DFT results

1. MnPt3O8 (space group R-3m), at 300 K: r²SCAN+rVV10 phonon frequency below which 50% of the heat is carried for a grain size of 100 nm 114 cm^-1, phonon frequency below which 90% of the heat is carried for a grain size of 100 nm 226 cm^-1
2. Ba2InO3Cl (space group P4/nmm), at 300 K: r2SCAN meta-GGA phonon frequency below which 50% of the heat is carried for a grain size of 100 nm 58 cm^-1, phonon frequency below which 90% of the heat is carried for a grain size of 100 nm 326 cm^-1